Simulation summary

formula & case & theory & remark & base-10 log of the elementary-step rate constant, in s⁻¹, from the adsorbed initial state at 300 °C & base-10 log of the elementary-step rate constant, in s⁻¹, from the adsorbed initial state at 400 °C \\
\hline
α-cristobalite SiO$_{2}$(101) surface with 4.9 single silanol groups/nm² & reaction O-B(NMe2)2* + H2O → O-B(NMe2)(OH)* + HNMe2 (co-reactant's ligand exchange; following O-H* + B(NMe2)3 → O-B(NMe2)2* + HNMe2; the grafted B is bonded to one O of the surface), 1.63 nm² cell & transition-state theory on HSE06-D3(BJ)//r²SCAN+rVV10 with a CCSD(T) cluster correction & r2SCAN+rVV10 missed its lab check on barriers; a lower path may exist & 3.8 & 5.1 \\